Computed values

When MnSi$_{2}$Te$_{4}$ in R-3m, #166 is calculated with r2SCAN+rVV10, the volume per atom is 26 Å^3/atom.